Calculated properties

* Cp adsorbed on Mo(321): rev-vdW-DF2 minimum bond length from adsorbed-species carbon to surface molybdenum 2.29 Å, d_max(C-C) within the adsorbate 1.45 Å